Simulation summary

When Ge2SeS in P21/m is calculated with r2SCAN+rVV10, the crystallographic density D$_x$ is 4.76 g/cm³, the signed distance to the hull of all other phases (positive above) is 30 meV per atom and the cohesion energy is 3.72 eV per atom.
We ran r2SCAN+rVV10 on rock-salt LaAs in Fm-3m and found that its crystallographic density D$_x$ is 6.03 g/cm³, its signed distance to the hull of all other phases (positive above) is -270 meV per atom, its cohesion energy is 5.48 eV per atom and its Fermi-level density of states is 0.02 per eV per atom. Measurements on it find a cohesive energy of 1039 kJ/mol (heats of formation).
When tetragonal KMgBi in P4/nmm is calculated with r2SCAN, the crystallographic density D$_x$ is 4.48 g/cm³, the signed distance to the hull of all other phases (positive above) is -148 meV per atom and the cohesion energy is 2.24 eV per atom.
We ran r2SCAN on CsCl-type ZrIr and found that its crystallographic density D$_x$ is 13.19 g/cm³, its signed distance to the hull of all other phases (positive above) is 129 meV per atom and its Fermi-level density of states is 0.86 per eV per atom.
We ran r2SCAN on monoclinic SmZrF$_7$ in P2$_1$ and found that its crystallographic density D$_x$ is 4.27 g/cm³ and its signed distance to the hull of all other phases (positive above) is 27 meV per atom.
We ran r2SCAN+rVV10 on orthorhombic NaCdCl$_3$ in Pnma and found that its crystallographic density D$_x$ is 3.29 g/cm³, its signed distance to the hull of all other phases (positive above) is 66 meV per atom and its cohesion energy is 2.93 eV per atom.
We ran r2SCAN+U+rVV10 on monoclinic Li$_4$CoSbO$_6$ in C2 and found that its crystallographic density D$_x$ is 4.83 g/cm³ and its signed distance to the hull of all other phases (positive above) is -9 meV per atom.
When cubic Ni$_6$GaSi in Fm$\bar{3}$m is calculated with r2SCAN, the crystallographic density D$_x$ is 8.71 g/cm³, the signed distance to the hull of all other phases (positive above) is 8 meV per atom, the cohesion energy is 4.78 eV per atom and the Fermi-level density of states is 0.65 per eV per atom.
When GaTaO4 in Pnc2 is calculated with r2SCAN, the crystallographic density D$_x$ is 8.19 g/cm³, the signed distance to the hull of all other phases (positive above) is 27 meV per atom and the cohesion energy is 6.35 eV per atom.
When orthorhombic AgCu$_2$PS$_4$ in Pmn2$_1$ is calculated with r2SCAN, the crystallographic density D$_x$ is 4.45 g/cm³, the signed distance to the hull of all other phases (positive above) is -2 meV per atom and the cohesion energy is 3.56 eV per atom.
We ran r2SCAN on trigonal Cs$_2$NbF$_6$ in P$\bar{3}$m1 and found that its crystallographic density D$_x$ is 4.53 g/cm³, its signed distance to the hull of all other phases (positive above) is -15 meV per atom and its cohesion energy is 4.73 eV per atom.
When tetragonal Pd$_5$GeSb in P4/mmm is calculated with r2SCAN, the crystallographic density D$_x$ is 10.62 g/cm³, the signed distance to the hull of all other phases (positive above) is 17 meV per atom, the cohesion energy is 4.30 eV per atom and the Fermi-level density of states is 0.38 per eV per atom.
When monoclinic Y$_5$CuTe$_4$ in C2/m is calculated with r2SCAN+rVV10, the crystallographic density D$_x$ is 6.04 g/cm³, the signed distance to the hull of all other phases (positive above) is 19 meV per atom, the cohesion energy is 4.90 eV per atom and the Fermi-level density of states is 0.39 per eV per atom.
When YPd2Si2 in I4/mmm is calculated with r2SCAN, the crystallographic density D$_x$ is 7.01 g/cm³, the signed distance to the hull of all other phases (positive above) is -70 meV per atom, the cohesion energy is 5.31 eV per atom and the Fermi-level density of states is 0.42 per eV per atom.
When monoclinic CsNbCl$_6$ in C2/c is calculated with r2SCAN+rVV10, the crystallographic density D$_x$ is 3.24 g/cm³, the signed distance to the hull of all other phases (positive above) is -55 meV per atom and the cohesion energy is 3.79 eV per atom.
We ran r2SCAN on tetragonal Mg$_2$Cd$_3$TeS$_4$ in I$\bar{4}$m2 and found that its crystallographic density D$_x$ is 4.10 g/cm³, its signed distance to the hull of all other phases (positive above) is 42 meV per atom and its cohesion energy is 3.14 eV per atom.
When monoclinic Nd$_5$O$_4$(TeO$_3$)$_2$Cl$_3$ in C2/m is calculated with r2SCAN+rVV10, the crystallographic density D$_x$ is 5.71 g/cm³ and the signed distance to the hull of all other phases (positive above) is 3 meV per atom.
We ran r2SCAN on tetragonal Cu$_2$CdSiSe$_4$ in P$\bar{4}$2m and found that its crystallographic density D$_x$ is 5.38 g/cm³, its signed distance to the hull of all other phases (positive above) is 40 meV per atom and its cohesion energy is 3.39 eV per atom.
We ran r2SCAN on YSbO4 in P4/nbm and found that its crystallographic density D$_x$ is 6.11 g/cm³ and its cohesion energy is 5.55 eV per atom.
When K2MnF6 in Fm-3m is calculated with r2SCAN, the crystallographic density D$_x$ is 3.07 g/cm³, the signed distance to the hull of all other phases (positive above) is -57 meV per atom and the cohesion energy is 4.14 eV per atom. When it is measured, the density is 2.891 g/cm³ (cubic, K2PtCl6 type, X-ray diffraction).
We ran r2SCAN on tetragonal Tl$_2$CdGeTe$_4$ in I$\bar{4}$2m and found that its crystallographic density D$_x$ is 6.96 g/cm³, its signed distance to the hull of all other phases (positive above) is -6 meV per atom and its cohesion energy is 2.62 eV per atom.
We ran r2SCAN+rVV10 on IrPSe4 in P2/m and found that its crystallographic density D$_x$ is 6.94 g/cm³, its signed distance to the hull of all other phases (positive above) is 94 meV per atom and its cohesion energy is 3.93 eV per atom.
We ran r2SCAN+U on triclinic Ti$_2$V$_2$O$_7$ in P$\bar{1}$ and found that its crystallographic density D$_x$ is 4.46 g/cm³ and its signed distance to the hull of all other phases (positive above) is 0 meV per atom.
We ran r2SCAN+rVV10 on rhombohedral NaGe$_3$SbTe$_5$ in R3m and found that its crystallographic density D$_x$ is 5.84 g/cm³, its signed distance to the hull of all other phases (positive above) is 30 meV per atom and its cohesion energy is 3.09 eV per atom.
When orthorhombic Sr$_2$SnBi$_2$ in Immm is calculated with r2SCAN+rVV10, the crystallographic density D$_x$ is 6.92 g/cm³, the signed distance to the hull of all other phases (positive above) is 39 meV per atom, the cohesion energy is 3.27 eV per atom and the Fermi-level density of states is 0.37 per eV per atom.
When trigonal Ca$_2$GeO$_4$ in P$\bar{3}$m1 is calculated with r2SCAN, the crystallographic density D$_x$ is 3.52 g/cm³, the signed distance to the hull of all other phases (positive above) is 80 meV per atom and the cohesion energy is 5.50 eV per atom. In the lab, Ca2GeO4 (γ, olivine type, Pnma) shows a density of 3.53 g/cm³.
We ran r2SCAN+rVV10 on Cd2AsBr in I-42d and found that its crystallographic density D$_x$ is 5.15 g/cm³, its signed distance to the hull of all other phases (positive above) is 48 meV per atom and its cohesion energy is 2.24 eV per atom.
We ran r2SCAN+rVV10 on rhombohedral SiTe in R3m and found that its crystallographic density D$_x$ is 5.20 g/cm³, its signed distance to the hull of all other phases (positive above) is 317 meV per atom and its cohesion energy is 3.41 eV per atom.
We ran r2SCAN+rVV10 on Y3Pd2 in R-3 and found that its crystallographic density D$_x$ is 6.58 g/cm³, its signed distance to the hull of all other phases (positive above) is 13 meV per atom, its cohesion energy is 5.10 eV per atom and its Fermi-level density of states is 1.02 per eV per atom.
We ran r2SCAN+rVV10 on Pd3Te4 in C2/m and found that its crystallographic density D$_x$ is 8.47 g/cm³, its signed distance to the hull of all other phases (positive above) is 11 meV per atom, its cohesion energy is 3.66 eV per atom and its Fermi-level density of states is 0.43 per eV per atom.
When LiCN in Pnma is calculated with r2SCAN, the crystallographic density D$_x$ is 1.05 g/cm³, the signed distance to the hull of all other phases (positive above) is 308 meV per atom and the cohesion energy is 4.99 eV per atom. Experiment gives LiCN (Pnma) a density of 1.075 g/cm³ (298 K).
When tetragonal TbPO$_4$ is calculated with r2SCAN, the crystallographic density D$_x$ is 5.82 g/cm³ and the signed distance to the hull of all other phases (positive above) is -203 meV per atom.